Crystal & Symmetry & Case & Functional & Remark & Result \\
\hline
Ba$_2$CoSi & R3m, no. 160 & - & PET-OMat-S (machine-learned potential) & - & average volume per atom 33.7 Å3/atom \\
W$_2$Ni & I4/mcm, no. 140 & - & AM05 & without LO-TO splitting & highest phonon wavenumber at q = 0 (without LO–TO splitting) 371 cm-1 \\
Cd3PbSTe3 & P3m1 & on the lattice of Cd3HgSTe3 & HSE06 & - & calculated band gap E$_g$ 1.43 eV \\
ZrIrRhIn & I$\bar{4}$m2, no. 119 & - & r2SCAN & - & average volume per atom 17.0 Å3/atom \\